Within HSE06+D3, a sheet of W2S3Te in P2/m (3 layers) is found to have a cleavage energy of 0.39 J/m². A neutral Ga self-interstitial in SrGa₂B₂O₇ in Cmcm (48-atom simulation cell, with respect to the elemental phases) was studied in PBEsol+D3(BJ) (remark: doubtful: it includes the strain energy of another functional's geometry), where its defect formation energy equals 4.22 eV. LaYMo₂N₆ in Pm was studied in TM, where its mean electron mass equals 0.98 electron masses. Within GGA-PBEsol, NiSn6Bi in C2/m is found to have a volume of 28.2 Å³ per atom.